Computed values

PBEsol on r²SCAN+rVV10 geometries gives Bi/Li-substituted SrTiO3 in the perovskite structure (1 Sr-site Bi and 1 Sr-site Li per 8 f.u.) (most favorable arrangement found, cell and ions relaxed, space group P4mm, referred to pseudo-cubic axes a ≤ b ≤ c) (remark: not checked against measurements) a mean Born effective charge of Li along a of 1.11 e, a mean Born effective charge of Li along b of 1.11 e, a mean Born effective charge of Li along c of 1.10 e, a mean Born effective charge of Ti along a of 6.70 e, a mean Born effective charge of Ti along b of 6.70 e and a mean Born effective charge of Ti along c of 5.75 e.
GGA-PBEsol gives perovskite SrTiO3 with 1 Mg for Ti and 2 Nb for Ti in 8 formula units (lowest arrangement found, stress-free, space group P1, pseudocubic axes a ≤ b ≤ c) (remark: not checked against measurements; its symmetry isn't settled; omits the quantum motion that keeps real SrTiO3 non-polar; includes local shifts around the defects) a mean polar displacement of Ti along a of 0.026 Å, a mean polar displacement of Ti along b of 0.035 Å and a mean polar displacement of Ti along c of 0.052 Å.
r²SCAN gives the Σ15 (5-12)[11-2] symmetric tilt grain boundary in CsCl-type IrAl a shortest Al-Al distance of 2.52 Å, a shortest Al-Ir distance of 2.44 Å and a shortest Ir-Ir distance of 2.50 Å.
HSE06-D3(BJ)//r²SCAN+rVV10 gives the etch step CHF3(g) → CHF2 (on 1 Si) + F (on 1 Si) (CHF3 breaking its C-F bond) on clean p(2×2)-reconstructed Si(100) surface with buckled dimers (1.18 nm^2 surface supercell) (remark: not checked against measurements) an activation barrier (from the adsorbed state) of 0.75 eV, a transition-state energy (relative to the separated reactants) of 0.51 eV, a reverse barrier of 2.97 eV and an overall barrier (largest rise from any state to a later one) of 0.75 eV.